PBEsol gives Li4SrSe2I2 (P4/mmm) a unit-cell parameter a of 4.701 Å and a lattice constant c of 11.27 Å. WC gives hcp metallic silver a D(E) averaged from about 0.4 eV below to about 0.4 eV above E_F of 0.292 states/eV per atom. LDA gives MoSeTe (Cm) a calculated electronic band gap of 0.45 eV. PBE gives Si_{Ga} (site 5 of 5) in Ga5AlSb6 (P1) (substitution level 1/10) a unit-cell parameter a of 4.420 Å, a lattice constant b of 7.630 Å, a lattice constant c of 11.62 Å, a mean dopant–neighbour distance over the 4 closest atoms of 2.672 Å and a change in average atomic volume of 0.442 %. rVV10 predicts that MnCrAl2O4Cl4 (Fmm2) has a highest zone-center phonon frequency of the computed cell of 694.9 cm^-1 and a maximum site-projected spin moment of 3.235 μB. HSE06 gives the (010) surface of strontianite (SrCO3) (Pnma) (10.3 Å film) a calculated electronic band gap of 5.20 eV. PBEsol gives Ag substituting for Cu (site 2 of 2) in Ni3Cu3Sn2 (Pmm2) (1 in 12) a unit-cell parameter a of 4.285 Å, a lattice constant b of 5.388 Å, a lattice constant c of 4.575 Å, a mean dopant–neighbour distance over the 12 closest atoms of 2.717 Å and a change in average atomic volume of 1.454 %. r2SCAN predicts that AuCu3-type LaBi3(111) (5.8-Å-thick slab) (remark: doubtful: it includes the strain energy of another functional's geometry) has a surface energy of 0.48 J m-2. PBE+D3(BJ) predicts that Cd2STe(11-20) (P3m1) (6.5-Å-thick slab) has a calculated electronic band gap of 1.94 eV. PET-OMat-S (machine-learned potential) predicts that In2GaAl2Sb5 (Cm) has an enthalpy of formation of -0.12 eV/atom. PBEsol gives the (0001) surface of SnO2 (P3121) (6.3 Å film) a surface energy of 0.85 J m-2. PBE gives the (100) surface of PdNiSi2 (Pmn21) (3.4 Å film) an avg. NN distance r_NN of 2.240 Å, a separation of the film's two opposite outermost atomic planes of 1.903 Å and a minimum atomic pair distance r_min of 2.192 Å.